Formula & Symmetry & System & Method & Result \\
\hline
Pd$_{12}$AgSn$_{3}$ & P4/mmm & $\mathrm{Bi_{Sn}}$ center (site 1 of 2), substitution level 1/6 & PBEsol & DOS within ~0.4 eV of E$_{F}$ 0.681 states/eV per atom \\
Sr$_{2}$HfS$_{4}$ & Pbam & $\mathrm{F_{S}}$ center (next to 2 Hf), substitution level 1/16 & PBEsol & theoretical widest gap in the density of states around E$_{F}$ 1.648 eV; theoretical energy gap between occupied and unoccupied states 0.000 eV \\
BaCaNi$_{2}$Si$_{2}$ & P4mm & - & r²SCAN & DOS within ~0.4 eV of E$_{F}$ 0.667 states/eV per atom \\
Al$_{3}$PAs$_{2}$(010) surface & Cmc2$_{1}$ & t$_{film}$ = 10.3 Å & HSE06 & theoretical lowest direct bandgap 2.471 eV \\